DFT results

Crystal	Case	Theory	Remark	Mean Cl-Hf ICOHP (added Cl bonded to 1 Hf) [eV]	Mean Cl-Hf bond order ICOBI (added Cl bonded to 1 Hf)
hydroxylated monoclinic HfO2(-111), with 2.3 terminal OH and 2.3 bridging OH per nm², after adsorbing 6.1 HCl per nm²	1.31 nm² cell	r2SCAN+rVV10	from a provisional projection	-3.68	0.56